r2SCAN run on amorphous InGaZnO4 of low density (5.53 g/cm³), Zn atom (bonded to 3 O and 1 H; to 4 O without the defect; 1.78 Å from the defect) at an O vacancy holding two H (charge 0; as two H on metals; the missing O was bonded to 2 In, 1 Ga and 1 Zn; nearest metals Ga at 1.7 Å, Zn at 2.1 Å, In at 2.5 Å, In at 2.8 Å and Ga at 2.9 Å) (remark: not checked against measurements; a learned potential made the glass; with the core hole its sign may differ) finished: initial-state ΔBE(Zn 1s) vs. the Zn mean in the defect-free film = 0.62 eV, Zn 1s binding energy shift without final-state effects, relative to the same atom in the absence of the defect = 0.59 eV